At the optB86b-vdW level, α-CF₄ shows a lattice energy of 32.7 kJ mol⁻¹.